Calculated properties

| compound | system | functional | remark | dissociation energy at 0 K [eV] |
|---|---|---|---|---|
| gas-phase dissociation Nb(O)HEt2⁺ (rearranged) → Nb(O)Et2⁺ + H | - | ωB97M-V//ωB97X-D3(BJ) | not checked against measurements | 2.38 |
| gas-phase dissociation Ti(NMe2)3(SMe)⁻ → Ti(NMe2)2(SMe)⁻ + NMe2 | - | ωB97M-V//ωB97X-D3(BJ) | not checked against measurements | 3.60 |
| gas-phase dissociation TiCp(NMe2)⁺ (rearranged) → TiCp + NMe2⁺ (rearranged) | - | ωB97M-V//ωB97X-D3(BJ) | not checked against measurements; a ground state's spin is unsure | 3.81 |
| gas-phase dissociation Ir(iPr-amd)(C2H4)⁺ → Ir(C2H4) + iPr-amd⁺ (rearranged) | iPr-amd: N,N'-diisopropylacetamidinato | ωB97M-V//ωB97X-D3(BJ) | not checked against measurements | 3.16 |
| gas-phase dissociation Co(vtms)(CO)2(NO)⁻ → Co(vtms)(CO)2⁻ + NO | vtms: vinyltrimethylsilane | ωB97M-V//ωB97X-D3(BJ) | not checked against measurements; the double hybrid and the other functionals disagree; spin-contaminated | 0.86 |
| gas-phase dissociation Se(NH2)(NHtBu)⁺ → Se(NH2) + NHtBu⁺ (rearranged) | - | ωB97M-V//ωB97X-D3(BJ) | not checked against measurements; the ion is at best metastable | -0.34 |
| gas-phase dissociation SeMe(NEt2)⁺ → SeMe + NEt2⁺ (rearranged) | - | ωB97M-V//ωB97X-D3(BJ) | not checked against measurements; the ion is at best metastable | -0.10 |
| the gas-phase dissociation MoCl5(thf)⁺ → MoCl5⁺ + THF | thf: tetrahydrofuran | ωB97M-V//ωB97X-D3(BJ) | not checked against measurements; far from the other functionals | 1.56 |
| gas-phase dissociation InCl2(hmds)⁻ → InCl(hmds) + Cl⁻ | hmds: bis(trimethylsilyl)amido | ωB97M-V//ωB97X-D3(BJ) | not checked against measurements | 2.31 |
| gas-phase dissociation Cr(CO)4(CNMe)⁺ → Cr(CO)3(CNMe) + CO⁺ | CNMe: methyl isocyanide | ωB97M-V//ωB97X-D3(BJ) | not checked against measurements; far from the other functionals; the double hybrid and the other functionals disagree; a ground state's spin is unsure | 9.23 |
| Cl⁻ formation from gas-phase BCl₂(NC₄H₈)⁻ by neutral loss of BCl(NC₄H₈) | ligand: pyrrolidino | ωB97M-V//ωB97X-D3(BJ) | not checked against measurements; the ion is at best metastable; a dipole-bound anion wouldn't show in this basis | 1.01 |
| gas-phase dissociation VCl3(NEt2)⁺ → VCl2(NEt2)⁺ + Cl | - | ωB97M-V//ωB97X-D3(BJ) | not checked against measurements; the double hybrid and the other functionals disagree; the ion is at best metastable | 2.73 |
| the gas-phase dissociation NbCl4(OtBu)⁻ → NbCl3(OtBu) + Cl⁻ | - | ωB97M-V//ωB97X-D3(BJ) | not checked against measurements | 2.40 |
| gas-phase dissociation Pt(CO)3(PMe3)⁺ → Pt(CO)3⁺ + PMe3 | - | ωB97M-V//ωB97X-D3(BJ) | not checked against measurements; far from the other functionals | 2.50 |
| C₆H₆⁺ formation by elimination of neutral Cr(CO)₃ from gas-phase Cr(C₆H₆)(CO)₃⁺ | - | ωB97M-V//ωB97X-D3(BJ) | not checked against measurements; the double hybrid and the other functionals disagree; far from the other functionals; a ground state's spin is unsure | 5.06 |
| gas-phase dissociation AsH(NEt2)2⁺ → AsH(NEt2) + NEt2⁺ (rearranged) | - | ωB97M-V//ωB97X-D3(BJ) | not checked against measurements | 0.18 |
| the gas-phase dissociation Mg(iPr)2⁻ → Mg(iPr)⁻ + iPr | - | ωB97M-V//ωB97X-D3(BJ) | not checked against measurements | 1.37 |
| the gas-phase dissociation MnCp(CO)(NH3)⁺ → Mn(CO)(NH3)⁺ + Cp | - | ωB97M-V//ωB97X-D3(BJ) | not checked against measurements; a ground state's spin is unsure | 3.38 |
| the gas-phase dissociation Hf(CF3)(NMe2)3⁻ → Hf(CF3)(NMe2)2 + NMe2⁻ | - | ωB97M-V//ωB97X-D3(BJ) | not checked against measurements; the ion is at best metastable; a dipole-bound anion wouldn't show in this basis | 3.71 |
| gas-phase dissociation Ni(allyl)(hfac)⁻ → Ni(hfac) + allyl⁻ | hfac: hexafluoroacetylacetonato | ωB97M-V//ωB97X-D3(BJ) | not checked against measurements | 3.31 |
| gas-phase dissociation VO(OEt)3⁺ → VO(OEt)2 + OEt⁺ (rearranged) | - | ωB97M-V//ωB97X-D3(BJ) | not checked against measurements | 0.45 |
| gas-phase dissociation Cu(dmae)2⁻ (rearranged) → Cu(dmae) + dmae⁻ | dmae: 2-dimethylaminoethoxo | ωB97M-V//ωB97X-D3(BJ) | not checked against measurements | 2.83 |
| gas-phase dissociation SbH2(OtBu)⁺ → SbH(OtBu)⁺ + H | - | ωB97M-V//ωB97X-D3(BJ) | not checked against measurements; the ion is at best metastable | 1.48 |
| gas-phase dissociation NbF5(SMe2)⁺ (in loosely held pieces) → NbF5⁺ + Me2S | - | ωB97M-V//ωB97X-D3(BJ) | not checked against measurements | 5.00 |
| the gas-phase dissociation Se(NH2)(NHtBu)⁺ → Se(NHtBu)⁺ + NH2 | - | ωB97M-V//ωB97X-D3(BJ) | not checked against measurements; the ion is at best metastable | 2.58 |
| gas-phase dissociation BMe2Ph⁺ → BMe2⁺ + Ph | - | ωB97M-V//ωB97X-D3(BJ) | not checked against measurements | 2.19 |
| the gas-phase dissociation Pd(MeCp)(allyl)⁺ → Pd(allyl) + MeCp⁺ | - | ωB97M-V//ωB97X-D3(BJ) | not checked against measurements; a ground state's spin is unsure | 4.29 |
| gas-phase dissociation IrCp(vtms)(CO)⁺ → IrCp(vtms)⁺ + CO | vtms: vinyltrimethylsilane | ωB97M-V//ωB97X-D3(BJ) | not checked against measurements | 1.47 |
| gas-phase dissociation NiH(iPr-amd)⁻ → NiH + iPr-amd⁻ | iPr-amd: N,N'-diisopropylacetamidinato | ωB97M-V//ωB97X-D3(BJ) | not checked against measurements | 2.15 |
| gas-phase dissociation GeCl3(hfac)⁺ → GeCl2(hfac)⁺ + Cl | hfac: hexafluoroacetylacetonato | ωB97M-V//ωB97X-D3(BJ) | not checked against measurements | 0.55 |
| gas-phase dissociation CoEt(CO)4⁺ → Co(CO)4⁺ + C2H5 | - | ωB97M-V//ωB97X-D3(BJ) | not checked against measurements; far from the other functionals; the double hybrid and the other functionals disagree; a ground state's spin is unsure | 1.25 |
| AsH(NiPr₂) + H⁺ dissociation channel of isolated AsH₂(NiPr₂)⁺ | - | ωB97M-V//ωB97X-D3(BJ) | not checked against measurements; the ion is at best metastable | 8.86 |